DFT results

Formula	Symmetry	Theory	Atomic volume [Å³/atom]
CsMg4Ga4AlTe12	P1	r²SCAN	34
Mn12P23N	P1	r²SCAN	14
CaZnAl2GeTe3	P21	HSE06	31
Gd3O(CO3)3(OH)	P31c	HSE06	11